With rigid-ion Morse (force field), we obtain for tetragonal rutile stannic oxide (-1% equibiaxial strain in (110)) (remark: without LO-TO splitting) an ω_max(Γ) of 877 cm-1. When unstrained SnO2 (rutile, P42/mnm) is measured, the highest zone-centre phonon is 777 cm⁻¹ (single crystal, B2g mode).
With PET-OMat-S (machine-learned potential), we obtain for Zr2VN3 (space group P-3m1) (remark: without LO-TO splitting) an ω_max(Γ) of 516 cm-1.